Calculated properties

r2SCAN meta-GGA run on Pd₃Pb₃Bi₄ [No. 83], slab: large (remark: +1.09 eV on another face) finished: ΔE(H*) − ΔE(CO*) computed with r2SCAN = 1.38 eV
HSE06+D3 run on RuMo₁₇S₃₆ [No. 38] finished: volume per atom = 16.7 Å3/atom